Calculated properties

hcp Cd in P63/mmc by DFT (r2SCAN) (remark: doubtful: two programs disagree under PBEsol; without LO-TO splitting) -> highest-frequency Γ mode without LO–TO splitting 85 1/cm